According to r2SCAN+SOC, LiRhF6 in R-3 has a MAE/V of 1.50 MJ/m³ and an anisotropy energy E_ani of 0.90 meV per magnetic atom.